Zr3CN2 [P-3m1] | SevenNet-l3i5 (machine-learned potential) | E − E(C2/m order, 44% unlike pairs) 3.242 meV per atom
HfNb2C3 [C2/m], C2/m order with 39% unlike pairs | LDA (remark: doubtful: it includes the strain energy of another functional's geometry) | E − E(C2/m order, 44% unlike pairs) 5.398 meV per atom
Sc2InN3 [C2/m], C2/m order with 50% unlike pairs | PBE | E − E(C2/m order, 44% unlike pairs) 5.098 meV per atom